According to r2SCAN+rVV10, Zn4(P2S6)3 (space group C2/m) has an elastic tensor component C<sub>46</sub> of -1.7 GPa.
According to r²SCAN, the 193Ir Mössbauer spectrum of CaIr<sub>2</sub>Si (space group I4<sub>1</sub>/amd) has a mean IS (vs. metallic Ir) of 1.16 mm/s.